Within PBEsol, the (010) surface of CsPdCl3 [Ibam] (13.6 Å film) is found to have a computed band-gap energy of 1.5 eV.

WRuNi2 [I4/mmm] was studied in optPBE-vdW (remark: doubtful: it includes the strain energy of another functional's geometry), where its formation enthalpy equals 0.0 eV per atom.

Fe2CoNi [R3m] was studied in r²SCAN, where its computed band-gap energy equals 0.0 eV.

Within MS2, Fe substituting for Te (6-fold site) in Te4O9 [R-3] (1 in 8) (remark: doubtful: the moment doesn't fit the electron count, so bands are partly filled on this k-mesh) is found to have a total magnetic moment per cell of 3.556 μ_B and a maximum spin magnetic moment on a single atom of 2.222 μ_B.

Within PBEsol, a neutral Ga-site vacancy (V_{Ga}) in Al5Ba4GaSr [P-6m2, no. 187] (44-atom cell, chemical potentials of the pure elements) is found to have an energy of formation of 0.7 eV.

A film, in (10-10) orientation, of PTe2Y3 (thickness t ≈ 11 Å (ordered-cell indices), Se substitution at the outermost Te sites) was studied in MVS, where its work function φ equals 3.3 eV.

Within PBEsol, a Ni substitutional on Al (Ni_{Al}) in pseudobrookite-type Al2O5Ti (8.33% Ni-doped) is found to have a total magnetic moment per cell of 1 μ_B and a maximum spin magnetic moment on a single atom of 0.726 μ_B.

A Nb substitutional on Fe (Nb_{Fe}) in FeSn2 [I4/mcm, no. 140] (12.5% Nb-doped) was studied in PBEsol (remark: not the ground state), where its density of electronic states g(E) within roughly 0.4 eV on either side of the Fermi level equals 0.650 states/eV per atom, its spin polarization near the Fermi level equals -26.85 %, its total magnetic moment per cell equals 9.49 μ_B and its maximum spin magnetic moment on a single atom equals 1.777 μ_B.

The (110) surface of VN [I41md] (5.6 Å film) was studied in HSE06, where its ionization potential equals 3.5 eV.

A Ge substitutional on C (Ge_{C}) (next to 4 Si) in C5Si4Ti [Imm2, no. 44] (1 in every 25 substituted) was studied in r²SCAN, where its unit cell dimension a equals 3.150 angstrom, its unit cell dimension b equals 15.87 angstrom, its c-axis lattice parameter equals 4.485 angstrom, its avg. dopant–NN distance (4 neighbors) equals 2.224 angstrom and its change in average atomic volume equals 3.105 %.

The (110) surface of MnN2Ni [I-42d, no. 122] (thickness t = 4.5 Å) was studied in r²SCAN, where its average nearest-neighbor distance equals 1.733 angstrom, its vertical distance between the film's topmost and bottommost nuclei equals 3.203 angstrom and its shortest interatomic contact equals 1.632 angstrom.

Within MACE-MPA-0 (machine-learned potential), AlLa2O6Y [P2_1/c, no. 14] is found to have a transverse sound velocity v_t of the polycrystalline aggregate of 3.394 km/s and a Debye temperature from elastic constants of 477.0 K.

Within LAK, the (010) surface of Ba2PdPt [P2_1/m, no. 11] (thickness t = 6.9 Å) is found to have an ionization potential of 2.7 eV.

Within PET-OMat-S (machine-learned potential), the (11-20) surface of CdZn3Se2Te2 [R3m] (4.2 Å film) is found to have a γ_surf of 0.2 J m⁻².

Within r²SCAN, Cs2Po5 [C2/m, no. 12] is found to have a unit cell dimension a of 12.30 angstrom, a unit cell dimension b of 9.870 angstrom, a c-axis lattice parameter of 6.173 angstrom, a crystallographic density D_x of 6.681 g/cc, an average nearest-neighbor distance of 3.347 angstrom and a β (conventional cell) of 119.6 °.

Within r²SCAN0, CdLi2Se2SiTe2 [C2, no. 5] is found to have a cell volume per atom of 27 Å3/atom.

Mg5NiRh5P [C2/m] (close pair) was studied in AM05, where its density of electronic states g(E) within roughly 0.4 eV on either side of the Fermi level equals 0.335 states/eV per atom.

A neutral Sn-site vacancy (V_{Sn}) (site 2 of 4) in In3Sn5 [Pmmm, no. 47] (32-atom supercell) was studied in LDA, where its density of electronic states g(E) within roughly 0.4 eV on either side of the Fermi level equals 0.504 states/eV per atom.

Within r²SCAN, the (110) surface of Au3Hf2Rh [P4mm, no. 99] (thickness t = 9.8 Å) is found to have an average nearest-neighbor distance of 2.745 angstrom, a vertical distance between the film's topmost and bottommost nuclei of 7.537 angstrom and a shortest interatomic contact of 2.618 angstrom.

Within r²SCAN+rVV10, a neutral Ga-on-Ru antisite (Ga_{Ru}) in CoGaRuTa [F-43m, no. 216] (32-atom cell, chemical potentials of the pure elements) (remark: doubtful: it includes the strain energy of another functional's geometry) is found to have an energy of formation of 1.9 eV.

InHBr [C2/m] was studied in PBEsol, where its unit cell dimension a equals 17.65 angstrom, its unit cell dimension b equals 4.372 angstrom, its c-axis lattice parameter equals 4.634 angstrom, its crystallographic density D_x equals 3.766 g/cc, its average nearest-neighbor distance equals 2.235 angstrom and its β (conventional cell) equals 105.2 °.

CaFH [Pmc2_1, no. 26] was studied in PBEsol, where its electron band mass equals 1.18 m0.

A Sb substitutional on Ge (Sb_{Ge}) in Ge2Mg2SrZn2 [R-3m, no. 166] (1 in every 8 substituted) was studied in TM (remark: doubtful: it includes the strain energy of another functional's geometry), where its ΔE_sub equals 0.4 eV.

The (100) surface of CoP2U [P4/nmm, no. 129] (thickness t = 3.6 Å) was studied in LDA, where its work function φ equals 4.6 eV.

The (100) surface of BaCaSb [P4/nmm, no. 129] (thickness t = 12.3 Å) was studied in vdW-DF3-opt1, where its γ_surf equals 0.6 J m⁻².

Within PBEsol+DMFT, IrMn2N [P-6m2, no. 187] is found to have a maximum PM-phase persistent d-shell moment of 0.660 μ_B and a largest equal-time local magnetic moment of any d shell of 2.143 μ_B.

The (100) surface of CoCuTi6 [I4/mmm, no. 139] (thickness t = 4.2 Å) was studied in HSE06, where its computed band-gap energy equals 0.0 eV.

Hf3Ta3VZr2 [R3, no. 146] was studied in vdW-DF3-opt1, where its formation enthalpy equals 0.1 eV per atom.

A neutral interstitial H atom (H_{i}) in NbO-type NW (48-atom supercell) was studied in OFR2, where its density of electronic states g(E) within roughly 0.4 eV on either side of the Fermi level equals 0.282 states/eV per atom.

A P substitutional on Se (P_{Se}) (site 2 of 2) in ReS4Se4W3 [Pmm2, no. 25] (1 in every 8 substituted) was studied in r²SCAN+D3(BJ), where its unit cell dimension a equals 3.258 angstrom, its unit cell dimension b equals 12.40 angstrom, its c-axis lattice parameter equals 5.590 angstrom, its avg. dopant–NN distance (3 neighbors) equals 2.411 angstrom and its change in average atomic volume equals -2.160 %.

Within HISS, the (11-20) surface of Co2La [P6/mmm, no. 191] (thickness t = 9.7 Å) (remark: doubtful: the cells may be in different spin or electronic states, so their differences needn't come from the stated change) is found to have a density of electronic states g(E) within roughly 0.2 eV on either side of the Fermi level of 0.382 states/eV per atom, a spin polarization near the Fermi level of -23.66 % and a maximum spin magnetic moment on a single atom of 1.934 μ_B.

Co7Ni2 [P-31m, no. 162] was studied in PET-OMat-S (machine-learned potential), where its bulk modulus B_0 equals 167 GPa.